Within DD-PBE0, a substitutional chlorine impurity (Cl_O) in an amorphous oxide of In and Ga in the atomic ratio 2:1 (O site, first coordination shell in the undefected structure: 2 Ga (1.86, 1.94 Å) + 1 In (2.26 Å)) (remark: a learned potential made the glass; not checked against measurements; one site in one model; includes a lasting rearrangement of the glass) is found to have a transition level below conduction band (+1/-1) of -0.77 eV. An O atom (bonded to 1 In, 1 Ga and 1 Zn at 1.87 to 2.16 Å) in amorphous InGaZnO4 of low density (4.75 g/cm³) (defect-free, quenched sample 1) was studied in HSE06 on r2SCAN geometries (remark: such values missed their lab check; a learned potential made the glass), where its quadrupole coupling C_Q of ¹⁷O equals -4.54 MHz. An O atom (bonded to 3 In and 1 Ga; 2.89 Å from the defect) at interstitial H (charge +1; as a hydroxyl; nearest metals In at 2.6 Å, In at 2.7 Å, In at 2.8 Å, Ga at 3.0 Å and In at 3.2 Å) in amorphous In-Ga-Zn-O (In:Ga:Zn = 10:1:1) was studied in LAK on r2SCAN geometries (remark: such values missed their lab check; a learned potential made the glass), where its quadrupole coupling C_Q of ¹⁷O equals -2.23 MHz. Cl on the Si site at the (113) twin boundary in C54 TiSi2 (one solute atom per 0.72 nm², Miller indices for the setting with short a, intermediate b and long c) was studied in PBEsol (remark: not checked against measurements; the fracture surfaces are metastable), where its Rice-Wang change in the work of separation per solute atom (negative if embrittling) (solute at its most stable site on either fracture surface) equals -2.90 eV. Within B2GP-PLYP-D3(BJ)//ωB97X-D3(BJ), the vapor-phase elimination of atomic O from AsO2F to give AsOF (remark: not checked against measurements) is found to have a bond dissociation energy at 0 K of 2.59 eV. Within r2SCAN-D4//ωB97X-D3(BJ), the gas-phase ion-pair formation e⁻ + RuH2F → RuHF⁺ + H⁻ + e⁻ (remark: not checked against measurements; a species has a lower, rearranged form) is found to have a thermochemical threshold energy at 0 K of 10.61 eV. Within harmonic transition-state theory on RPBE//rev-vdW-DF2, the reaction Si3H8* → SiH3SiH2* + SiH3* on Si-terminated tetragonal MoSi2(112) precovered with 12.1 O per nm² (surface cell area 1.24 nm²) (remark: the layer has a lower arrangement that the search missed; the surface itself rearranges; may include a further rebuilding of the surface; a lower path, on which other bonds change too, may exist; only an estimate, as no saddle converged) is found to have a log10 of the reaction probability per collision from the gas (300 °C, if the layer doesn't block it) of -20.7. *HCHO → *HCO + *H on the Al/Rh-terminated RhAl(110) facet was studied in harmonic transition-state theory on r2SCAN+rVV10//rev-vdW-DF2 (remark: the same calculation in rev-vdW-DF2 missed its lab check on barriers), where its log10 of the forward rate constant in s⁻¹ (200 °C) equals 9.8, its log10 of the forward rate constant in s⁻¹ (300 °C) equals 10.5, its log10 of the forward rate constant in s⁻¹ (400 °C) equals 10.9, its log10 of the backward rate constant in s⁻¹ (300 °C, per site at unit coverages) equals 6.5 and its log10 of the reaction probability per collision from the gas (300 °C) equals 0.0. A surface O atom (bonded to 3 Ti, and to Zr of the adsorbate; 0.1 Å above the adsorbate-free surface's top heavy atom) beside intact adsorbed ZrCl4 on O-terminated TiN(111) (1 ML of O on the sites of the next N layer, with H on one third of the O atoms) (adsorbate coverage of 1.08 per nm²) was studied in r2SCAN ΔSCF on r2SCAN+rVV10 geometries (remark: its lab check passed, but had no case like this; an idealized termination), where its core-level O 1s binding energy (from the Fermi level, calibrated to one measured line) equals 531.35 eV. [SnCl2(OH)2(H2O)2] dissolved in water (singlet with an octahedral ligand arrangement) was studied in ωB97M-V/SMD//B3LYP-D4 with no outer waters, where its HOMO energy equals -10.650 eV, its LUMO energy (may be a diffuse state) equals -0.131 eV, its continuum solvation energy equals -153.7 kJ/mol and its dipole moment equals 13.92 D. Within HSE06 on r2SCAN+rVV10 geometries, w-LiI with a 180° domain wall on (11-20) (armchair inversion domain boundary) (remark: not checked against measurements; small changes of the gap are unreliable) is found to have a theoretical band gap (of a single domain, on the supercell's k-mesh) of 5.41 eV, a theoretical band gap (with the walls, on the supercell's k-mesh) of 5.38 eV, a valence band edge relative to a single domain's of 0.04 eV and a conduction band edge relative to a single domain's of 0.01 eV. Within HSE06 on r2SCAN geometries, an O atom (bonded to 3 In; 3.32 Å from the defect) at interstitial H (charge -1; as a hydroxyl; nearest metals In at 2.7 Å, In at 2.8 Å, In at 2.8 Å, In at 2.8 Å and In at 2.9 Å) in amorphous In-Zn oxide (In:Zn = 5:1) (remark: such values missed their lab check; a learned potential made the glass; metals trap two of the electrons, and in HSE06 such forms are almost never as stable as charge +1; includes a lasting rearrangement of the glass) is found to have a quadrupole coupling C_Q of ¹⁷O of 5.26 MHz. Within r2SCAN, Cu in an interstitial position in sinoite (Si2ON2) is found to have a Bader charge of the Cu atom (defect charge +2) of 1.00 e, a Bader charge of the Cu atom (defect charge +1) of 0.67 e and a Bader charge of the Cu atom (defect charge -1) of -0.19 e. a substitutional fluorine impurity (F_O) in an amorphous oxide of In and Zn in the atomic ratio 1:2 (fourfold oxygen site, In–O bonds of 2.11, 2.13, 2.26 and 2.32 Å before substitution, εF at the CBM, ½F2 and ½O2 as references) was studied in DD-PBE0 (remark: a learned potential made the glass; not checked against measurements; one site in one model; the ion has left its site, so it's more like an interstitial near a neutral vacancy; includes a lasting rearrangement of the glass), where its formation energy (charge -1) equals 0.01 eV. Y_W point defect in suspended monolayer 2H-WS2 was studied in HSE06 (remark: such values missed their lab check), where its transition level above valence band (-1/-2) equals 2.09 eV, its transition level below conduction band (-1/-2) equals 0.27 eV and its transition level relative to the vacuum level (-1/-2) equals -4.03 eV. Within ωB97M-V//ωB97X-D3(BJ), the gas-phase dissociative electron attachment e⁻ + SiMe2(NH2) → SiMe(NH2) + CH3⁻ (remark: not checked against measurements) is found to have a thermochemical threshold energy at 0 K of 1.91 eV.